Calculated properties

With PET-MAD-S 1.6 (machine-learned potential), we obtain for La3Bi7 (Cmmm) (remark: without LO-TO splitting) a highest zone-center phonon of 105 cm-1. Calculations on Cu$_{4}$Ni$_{5}$ (#139) with GGA-PBEsol (remark: without LO-TO splitting) yield a highest zone-center phonon of 268 cm-1. With SevenNet-0 (machine-learned potential), we obtain for Ni5Ga6 (Immm) (remark: without LO-TO splitting) a highest zone-center phonon of 248 cm-1. Calculations on Bi$_{2}$InTi$_{5}$ (#140) with GGA-PBEsol (remark: without LO-TO splitting) yield a highest zone-center phonon of 290 cm-1. Calculations on InLaMgZn (#216) with GGA-PBEsol (remark: without LO-TO splitting) yield a highest zone-center phonon of 181 cm-1. With PET-MAD-S 1.6 (machine-learned potential), we obtain for BiPtS (#198) (remark: without LO-TO splitting) a highest zone-center phonon of 249 cm-1. With GGA-PBEsol, we obtain for InNi$_{5}$ (#65) (remark: without LO-TO splitting) a highest zone-center phonon of 270 cm-1. Calculations on Mg$_{6}$SSe$_{5}$ (#12) with GAM (remark: without LO-TO splitting) yield a highest zone-center phonon of 310 cm-1. With PET-OMAD-S (machine-learned potential), we obtain for MoTi$_{3}$ (#74) (remark: without LO-TO splitting) a highest zone-center phonon of 259 cm-1. Calculations on AgGdSi (#189) with r²SCAN (remark: without LO-TO splitting) yield a highest zone-center phonon of 276 cm-1. With PET-OMat-S (machine-learned potential), we obtain for ordered NbW$_{0.5}$Mo$_{0.5}$ (#123) (remark: without LO-TO splitting) a highest zone-center phonon of 253 cm-1. With GGA-PBEsol, we obtain for IrSeSn (#14) (remark: without LO-TO splitting) a highest zone-center phonon of 273 cm-1. With PET-OMat-S (machine-learned potential), we obtain for CoNi$_{5}$ (#123) (remark: without LO-TO splitting) a highest zone-center phonon of 285 cm-1. Calculations on InPSZn (#160) with PET-MAD-S 1.6 (machine-learned potential) (remark: without LO-TO splitting) yield a highest zone-center phonon of 347 cm-1. With MACE-MPA-0 (machine-learned potential), we obtain for Al$_{5}$Co$_{4}$Zn (#123) (remark: without LO-TO splitting) a highest zone-center phonon of 361 cm-1. With GGA-PBEsol, we obtain for Bi$_{2}$GeSe$_{5}$Sn (#8) (remark: without LO-TO splitting) a highest zone-center phonon of 174 cm-1. With MACE-MPA-0 (machine-learned potential), we obtain for LaSiZn$_{3}$ (#107) (remark: without LO-TO splitting) a highest zone-center phonon of 303 cm-1. With SevenNet-l3i5 (machine-learned potential), we obtain for Na2LiCoH6 (Fm-3m) (remark: without LO-TO splitting) a highest zone-center phonon of 1995 cm-1. With MACE-MPA-0 (machine-learned potential), we obtain for AuC$_{2}$SiTa$_{4}$ (#187) (remark: without LO-TO splitting) a highest zone-center phonon of 513 cm-1. With PET-MAD-S 1.6 (machine-learned potential), we obtain for Al$_{2}$MgZn$_{2}$ (#139) (remark: without LO-TO splitting) a highest zone-center phonon of 337 cm-1. With PET-OMat-S (machine-learned potential), we obtain for Pt2NiCu5 (R3m) (remark: without LO-TO splitting) a highest zone-center phonon of 261 cm-1. Calculations on C$_{6}$Mo$_{2}$Ti$_{3}$W (#12) with SevenNet-0 (machine-learned potential) (remark: without LO-TO splitting) yield a highest zone-center phonon of 635 cm-1. Calculations on Au$_{2}$CaMg (#123) with GGA-PBEsol (remark: without LO-TO splitting) yield a highest zone-center phonon of 244 cm-1. With MEAM (force field), we obtain for Mn$_{3}$Ni (#194) (remark: without LO-TO splitting) a highest zone-center phonon of 245 cm-1. With SevenNet-l3i5+D3(BJ) (machine-learned potential), we obtain for I$_{2}$Mg$_{2}$Se (#164) (remark: without LO-TO splitting) a highest zone-center phonon of 254 cm-1. Calculations on MgSc4C2S (P-6m2) with GGA-PBEsol (remark: without LO-TO splitting) yield a highest zone-center phonon of 534 cm-1. Calculations on Mg$_{3}$Pd$_{2}$PtY$_{3}$ (#189) with GGA-PBEsol (remark: without LO-TO splitting) yield a highest zone-center phonon of 293 cm-1. With PET-OMat-S (machine-learned potential), we obtain for ordered Ta$_{0.75}$Nb$_{0.25}$P (#44) (remark: without LO-TO splitting) a highest zone-center phonon of 411 cm-1. With PET-MAD-S 1.6 (machine-learned potential), we obtain for Ga$_{2}$NTa$_{4}$ (#55) (remark: without LO-TO splitting) a highest zone-center phonon of 536 cm-1. With MACE-MPA-0 (machine-learned potential), we obtain for CrCu$_{8}$ (#139) (remark: without LO-TO splitting) a highest zone-center phonon of 213 cm-1. With PET-OMAD-S (machine-learned potential), we obtain for P$_{4}$Pd$_{2}$Sr (#139) (remark: without LO-TO splitting) a highest zone-center phonon of 511 cm-1. With PET-OMAD-S (machine-learned potential), we obtain for Ga$_{5}$MoSc$_{2}$ (#107) (remark: without LO-TO splitting) a highest zone-center phonon of 294 cm-1.